Al₃Ag(010) slab in Pmmn, 8.0 Å thick layer by r2SCAN+rVV10 → work function φ 4.5 eV
AlFeMnNb(110) slab in F4̄3m, 6.2 Å thick layer by LDA → work function φ 4.9 eV
Ir₂Mg₂Sr, (100) thin film, approximately 11 Å thick, indexed in the unit cell of the ordered structure by HSE06 → work function φ 3.9 eV
Zr₃S(100) slab in I4̄, 10.7 Å thick layer by PBEsol → work function φ 3.4 eV
RhCu4Al5 in P4/m, (101) surface, 10.9 Å film by optPBE-vdW → work function φ 4.5 eV
CuAu₃Mg₄(112̄0) slab in R3̄m, 11.4 Å thick layer by r2SCAN → work function φ 4.0 eV
CaAs2 in P21/m, (010) surface, 9.4 Å film by r2SCAN → work function φ 4.1 eV
Au₂ScMg(110) slab in Fm3̄m, 14.0 Å thick layer by HSE12s → work function φ 3.8 eV
SnInPt₂Ba(010) slab in P2₁/m, 4.7 Å thick layer by r2SCAN → work function φ 3.0 eV
La₃Ba(110) slab in P4/mmm, 10.5 Å thick layer by r2SCAN → work function φ 2.4 eV
Al₃Ga₂PtSc₃(101̄0) slab in P6̄2m, 17.3 Å thick layer by r2SCAN+D3(BJ)-ATM → work function φ 3.8 eV
MnGeTe₃ in R3̄, 2D slab, 1L by HSE12 (remark: doubtful: this k-mesh is coarse for a metal) → work function φ 5.5 eV
Cu₅Pd(100) slab in Cmmm, 7.3 Å thick layer by EV93 → work function φ 4.0 eV
NiPtY(101̄0) slab in P6̄2m, 17.6 Å thick layer by HSE06 → work function φ 3.3 eV
PdMg₂(101) slab in I4/mcm, 10.5 Å thick layer by MS-PBEl → work function φ 3.8 eV
GaSb, (100) thin film, thickness ≈ 14 Å, P substituted for the outermost Sb by HSE06 (remark: doubtful) → work function φ 4.5 eV
AlPd₆La₂, (101̄0) thin film, thickness: approx. 10 Å, indexing: ordered cell, substitution: Y for outermost La by PBEsol → work function φ 3.8 eV
Pd₃Ta(100) slab in Pmmn, 9.1 Å thick layer by HSE06 → work function φ 4.7 eV
GaIr₃Y₂(101̄0) slab in P6₃/mmc, 9.5 Å thick layer by r2SCAN → work function φ 3.4 eV
In(001) slab in P4₁32, 4.0 Å thick layer by r2SCAN → work function φ 4.2 eV [observed: In (tetragonal, I4/mmm): work function 4.12 eV]
Sc4GaGeC2 in P-6m2, (11-20) surface, 6.5 Å film by PBEsol → work function φ 2.5 eV
Zn₂CuY₃(101) slab in P4/mmm, 9.9 Å thick layer by HSE06 → work function φ 3.3 eV
Ca3Mg2In2 in Immm, (100) surface, 9.3 Å film by r2SCAN → work function φ 2.8 eV
AgPd₂RhSc₄(101̄0) slab in R3̄m, 4.0 Å thick layer by r2SCAN+D3(BJ) → work function φ 3.2 eV
AlInPd₂, (110) thin film, thickness ≈ 9 Å, Zn substituted for the outermost Al by HSE06 → work function φ 4.6 eV
Pd₃Ca₂, (110) thin film, thickness t ≈ 9 Å by optB88-vdW → work function φ 3.6 eV
Al₂PtCa(112̄0) slab in R3m, 10.8 Å thick layer by MS0 → work function φ 3.9 eV
PdIrSr₄(001) slab in C2/c, 6.4 Å thick layer by MS-B86bl → work function φ 2.4 eV
BiFr₂F₆, (101̄1) thin film, thickness: approx. 8 Å, indexing: ordered cell, substitution: Br for outermost F by HSE06 (remark: doubtful) → work function φ 6.6 eV
FeSc₅(110) slab in C2/m, 12.2 Å thick layer by vdW-DF-C09 → work function φ 2.2 eV
GaBiTe2 in R-3m, (10-10) surface, 6.3 Å film by r2SCAN → work function φ 4.3 eV
CoNi2Al4 in R-3m, (0001) surface, 6.5 Å film by r2SCAN → work function φ 4.6 eV